First-principles data

Ru2W(001) (I4_1/amd) (17.6 Å thick) was studied in hybrid DFT (HSE06), where its density of states within about 0.2 eV of the Fermi level equals 0.579 states/eV per atom.

A thin film exposing the (010) face of Mg2BN2Br (film thickness ~10 Å) was studied in hybrid DFT (HSE06), where its ionization potential equals 5.98 eV.

Zn2Au2MgSr(11-20) (P-3m1) (4.5 Å thick) was studied in rMS-RPBEl (remark: doubtful: it includes the strain energy of another functional's geometry), where its surface energy equals 0.86 J/m².

Within hybrid DFT (HSE06), the (11-20) surface of CdTiTeO6 (P312) (5.2 Å film) is found to have a theoretical band gap of 3.69 eV.

Substitutional tantalum on the titanium site in GaNb6Ti (Amm2) (1 of 4 replaced) was studied in r2SCAN+SOC, where its density of states within about 0.4 eV of the Fermi level equals 0.983 states/eV per atom.

Within MS0, AuCuAg7 (Cm) is found to have a density of states within about 0.4 eV of the Fermi level of 0.261 states/eV per atom.

Ti3LiO6 (R3) was studied in DFT (PBEsol), where its density of states within about 0.4 eV of the Fermi level equals 0.448 states/eV per atom, its spin polarisation near the Fermi level equals 26.87 % and its largest spin moment on one atom equals 0.286 μB.

MnAsSe(001) (P2_1/c) (5.3 Å thick) was studied in HISS, where its net magnetic moment equals 1.22 μB per atom.

Rh2MgSi(110) (Fm-3m) (6.3 Å thick) was studied in DFT (r2SCAN), where its surface energy equals 1.52 J/m².

Within DFT (PBEsol), the (100) surface of W2NiP3 (C2/m) (6.1 Å film) is found to have a surface energy of 2.61 J/m².

Within hybrid DFT (HSE06), Ga substituting for Si in Heusler MnCo2Si (Fm-3m) (1 in 8) is found to have a density of states within about 0.4 eV of the Fermi level of 0.339 states/eV per atom, a spin polarisation near the Fermi level of 8.02 %, a net spin moment of the cell of 40.12 μB and a largest spin moment on one atom of 3.482 μB.

Within HISS, Hg2MgTe3(010) (Cc) (6.9 Å thick) is found to have an electron affinity of 3.57 eV.

Sc2PBi (P6_3/mmc) was studied in DFT (LDA), where its density of states within about 0.4 eV of the Fermi level equals 0.525 states/eV per atom.

The (100) surface of U2Ni2Sn (P4/mbm) (13.3 Å film) was studied in DFT (PBEsol), where its net magnetic moment equals 0.37 μB per atom.

The (110) surface of Y2PdGa (P4/mmm) (7.4 Å film) was studied in DFT (PBEsol) (remark: doubtful), where its density of states within about 0.2 eV of the Fermi level equals 0.889 states/eV per atom.

Substitutional tin on the arsenic site (site 2 of 3) in In6NAs5 (Cm) (1 of 15 replaced) was studied in mBEEF (remark: doubtful), where its net spin moment of the cell equals 0.209 μB and its largest spin moment on one atom equals 0.042 μB.

Substitutional platinum on the palladium site (next to 12 Pd) in Pd4W (R-3m) (1 of 28 replaced) was studied in r2SCAN+SOC, where its density of states within about 0.4 eV of the Fermi level equals 1.031 states/eV per atom.

Substitutional zirconium on the niobium site in VNbO5 (Pnma) (1 of 4 replaced) was studied in r2SCANh (remark: doubtful), where its net spin moment of the cell equals 1 μB.

Within r2SCAN+SOC, AgAuSc(110) (I4mm) (7.4 Å thick) is found to have a density of states within about 0.2 eV of the Fermi level of 0.667 states/eV per atom.

Within vdW-DF2, the (010) surface of Ag2HgSiSe3Te (Cm) (16.7 Å film) is found to have an electron affinity of 5.04 eV.

MnNi3TeSe3 (R3m) was studied in DFT (r2SCAN), where its formation energy equals -0.30 eV per atom.

Within DFT (r2SCAN), ZnBeTe2(11-20) (P3m1) (10.3 Å thick) is found to have an ionization potential of 5.51 eV.

Within hybrid DFT (HSE06), a neutral Rh vacancy (11-fold site) in YRh4Ga2Al (R-3m) (32-atom cell) is found to have a density of states within about 0.4 eV of the Fermi level of 0.227 states/eV per atom.

Within hybrid DFT (HSE06), Al3AgTi2 (P3m1) is found to have a density of states within about 0.2 eV of the Fermi level of 0.463 states/eV per atom.